Computed values

| compound | space group | system | functional | result |
|---|---|---|---|---|
| Ta3Mn3B2C | P-62m | - | PBE | magnetic moment 0.00 μ_B/atom |
| Mn2NI | R-3m | - | r²SCAN | E_form -0.30 eV per atom |
| LuCd2Al | Fm-3m | - | r²SCAN | magnetic moment 0.00 μ_B/atom |
| U2Co2Sn | P4/mbm | spin-restricted | r²SCAN | volume per atom 17.8 Å³/atom |